[LAK + Landauer transport] O in fcc Ir (at the Σ3 (112)[1-10] STGB), interstitial, 1.38 solute atoms per nm² (remark: the same calculation in r2SCAN missed its lab check on pure metals' clean boundaries; may not be converged): increase in resistance-area product over the clean boundary = -0.014 fΩ m², resistance–area product (RA) = 0.589 fΩ m², mean electron reflectivity = 53.6 %, areal Landauer conductance = 0.9104 ×10¹⁵ S/m²
[r2SCAN + Landauer transport] H at the Σ13 (510)[001] symmetric tilt grain boundary in bcc W, interstitial, 1.3 solute atoms per nm² (remark: this method missed its lab check on pure metals' clean boundaries; may not be converged): increase in resistance-area product over the clean boundary = -0.048 fΩ m², resistance–area product (RA) = 0.740 fΩ m², mean electron reflectivity = 39.4 %, areal Landauer conductance = 0.5329 ×10¹⁵ S/m²